DFT results

Formula & Case & Functional & Remark & Closest C(ads)–Mo(surf) contact [angstrom] & Closest O(ads)–Mo(surf) contact [angstrom] & Internal C-H bond length of the adsorbate [angstrom] & Internal C-O bond length of the adsorbate [angstrom] & Internal O-H bond length of the adsorbate [angstrom] \\
\hline
CH2OH adsorbed on Mo(110) precovered with 8.9 Cl per nm² & 1.12 nm² cell & rev-vdW-DF2 & the layer rearranges into a higher form than its reference, and a lower one may exist & 2.28 & 2.17 & 1.10 & 1.47 & 0.99 \\